DFT results

Within r2SCAN+rVV10 with HSE06 band edges, a P213 PtAl (111)/Pnma SrZnO2 (001) stack (remark: this method failed a lab check: a barrier's change between two metals on one substrate) is found to have an electron Schottky barrier of 0.656 eV and a hole Schottky barrier of 3.20 eV. the NiSi3/amorphous HfO2 interface was studied in DFT-r2SCAN (remark: a learned potential made the glass), where its vacuum work function of the separated metal slab equals 4.77 eV and its unrelaxed work of adhesion equals 1.72 J m-2.